DFT results

Nb$_{3}$WTe$_{8}$, isolated sheet; PET-MAD-S 1.6 (machine-learned potential) (remark: doubtful: the cell and its end members may not have kept one structure); ΔE$_{mix}$ vs. isostructural 2D WTe$_{2}$ and 2D NbTe$_{2}$: -5.583 meV atom⁻¹
NbW$_{3}$Te$_{8}$, isolated sheet; DFT (r2SCAN) (remark: doubtful: the cell and its end members may not have kept one structure); ΔE$_{mix}$ vs. isostructural 2D WTe$_{2}$ and 2D NbTe$_{2}$: 5.413 meV atom⁻¹